According to rev-vdW-DF2, SiH3CH3 adsorbed on Si-terminated IrSi(011) (axes b < a < c) precovered with 8.9 CH3 per nm² (slab area 1.57 × 10⁻¹⁴ cm² per cell) (remark: the layer rearranges into a lower form than its reference) has an internal C-H bond length of the adsorbate of 1.10 Å, an internal C-Si bond length of the adsorbate of 1.88 Å and a maximum Si–H bond distance in the adsorbate of 1.50 Å.

According to rev-vdW-DF2, SiBr3CH3 adsorbed on Si-terminated ZrSi2(021) (axes c < a < b) has an internal C-H bond length of the adsorbate of 1.10 Å, an internal C-Si bond length of the adsorbate of 1.85 Å and a maximum Si–Br bond distance in the adsorbate of 2.25 Å.

According to rev-vdW-DF2, MoO2(CH3C(O)CHC(CH2)O)(acac) adsorbed on Mo(111) (acac: acetylacetonate) has an internal C-H bond length of the adsorbate of 1.16 Å.

According to rev-vdW-DF2, Ta(cyclo[CCHCHCHCH])Cp adsorbed on N-terminated ε-TaN(10-11) (remark: an adsorbate's ring lies on the surface, and has nearly left its metal) has an internal C-H bond length of the adsorbate of 1.14 Å.